Zr-W-Cr-Mo compound Zr2WCr2Mo (C2/m, No. 12) by PET-OMat-S (machine-learned potential) → isotropic aggregate V_S 2.571 km s⁻¹, Debye temperature from elastic constants 335.5 K